Compound & Space group & Case & Functional & Remark & Volume [Å^3/atom] \\
\hline
NbTiVSi6 & Fmm2 & - & hybrid DFT (HSE06) & - & 14 \\
NbPd4 & I4/m, no. 87 & (001) plane strained biaxially by -1.5% & PET-OMat-S (machine-learned potential) & - & 16 \\
KNaZrCl6 & I-4, no. 82 & - & MS-PBEl & doubtful: it relaxed to a cell whose proportions differ from the given one's by over 8% & 32 \\
CaZr2TeO8 & Cmmm, no. 65 & - & MACE-MPA-0 (machine-learned potential) & - & 13 \\
MgHfN2 & R-3m & at 5 GPa & SevenNet-l3i5 (machine-learned potential) & - & 11 \\
BaMgAuGa2 & Imm2, no. 44 & - & vdW-DF2 & - & 27 \\
VWN & Imma, no. 74 & - & DFT (r2SCAN) & - & 11 \\
Ba2CaH6 & Fm-3m, no. 225 & - & hybrid DFT (HSE06) & - & 17 \\
WVCSi & Pmm2, no. 25 & - & DFT (r2SCAN) & - & 12 \\
Sc3NiAl3Si2 & P-62m & - & MACE-MPA-0 (machine-learned potential) & - & 16 \\
Ca6HfSe2S6 & Fm-3m, no. 225 & - & mBEEF & - & 26 \\
Ca2Zn3S4Te & R3m, no. 160 & - & DFT (r2SCAN) & - & 25 \\